DFT results

Formula	Symmetry	Case	Functional	Remark	Result
W$_3$MoSe$_2$S$_6$	P3m1, trigonal	-	HSE06	-	high-frequency dielectric constant 10.9; refractive index n 3.30; optical birefringence 1.342; below-gap reflectance 0.286; optical polarizability 41.1 Å³ per formula unit
Ca$_3$TeS$_2$	P$\bar{3}$m1, trigonal	at 600 K	r2SCAN+rVV10	-	cutoff frequency for 50% of the phonon heat transport 70 cm⁻¹; cutoff frequency for 90% of the phonon heat transport 173 cm⁻¹
Na$_2$SrMg(PO$_4$)$_2$	C2/c, monoclinic	-	r2SCAN	-	rms displacement of Na along the a axis at 298 K 0.124 Å; u$_{rms}$(Na) along b at 298 K 0.119 Å; Na c-axis RMS displacement at 298 K 0.103 Å; rms displacement of Sr along the a axis at 298 K 0.116 Å; u$_{rms}$(Sr) along b at 298 K 0.093 Å; Sr c-axis RMS displacement at 298 K 0.072 Å
AgSnF$_6$	P$\bar{1}$, triclinic	at 300 K	r2SCAN	-	phononic part of the thermal conductivity 2.6 W m-1 K-1; isotopically pure lattice thermal conductivity 2.6 W m-1 K-1; lattice thermal conductivity of a polycrystal with 100 nm grains 2.3 W m-1 K-1; thermal diffusivity due to phonons 1.1 mm²/s; isochoric heat capacity per unit volume 2.43 MJ/(m³ K); heat-capacity-weighted phonon–phonon linewidth in per cent of frequency 4.9
LiSm$_2$OsO$_6$	P2$_1$/c, monoclinic	-	r2SCAN	-	mean phonon frequency ⟨ω⟩ for Li atoms 339 cm⁻¹; mean phonon frequency ⟨ω⟩ for Sm atoms 133 cm⁻¹; mean phonon frequency ⟨ω⟩ for Os atoms 194 cm⁻¹; mean phonon frequency ⟨ω⟩ for O atoms 428 cm⁻¹
Ba$_2$Ag$_2$ZnO$_2$Se$_2$	I4/mmm, tetragonal	-	r2SCAN	has imaginary modes	most negative phonon frequency -293 cm⁻¹; highest lattice vibrational frequency 465 cm⁻¹; highest long-wavelength LO phonon frequency ω$_{LO}$ 406 cm⁻¹
CuAuS4	P2/c	at 600 K	r2SCAN	-	cutoff frequency for 50% of the phonon heat transport 39 cm⁻¹; cutoff frequency for 90% of the phonon heat transport 75 cm⁻¹
GaVO3	Cmcm	-	r2SCAN+U	-	highest lattice vibrational frequency 766 cm⁻¹; highest long-wavelength LO phonon frequency ω$_{LO}$ 756 cm⁻¹; arithmetic mean of the phonon frequencies 400 cm⁻¹; Debye temperature Θ$_D$ based on the mean phonon frequency ⟨ω⟩ 768 K; largest gap in the vibrational density of states (VDOS) 0 cm⁻¹; zero-point energy (ZPE) 74.4 meV per atom